Tl₄HClBr₂ (space group P2/m) by PET-OMAD-S (machine-learned potential) (remark: without LO-TO splitting) → highest-frequency Γ mode without LO–TO splitting 370 cm⁻¹
C₂H₂Cl₄ (space group P2₁/c) by rVV10 (remark: without LO-TO splitting) → highest-frequency Γ mode without LO–TO splitting 3031 cm⁻¹
NbS₂H (space group R3m) by rVV10 (remark: without LO-TO splitting) → highest-frequency Γ mode without LO–TO splitting 1355 cm⁻¹
Ga2BN3 (space group Imm2), at 7.5 GPa by MACE-MPA-0 (machine-learned potential) (remark: without LO-TO splitting) → highest-frequency Γ mode without LO–TO splitting 883 cm⁻¹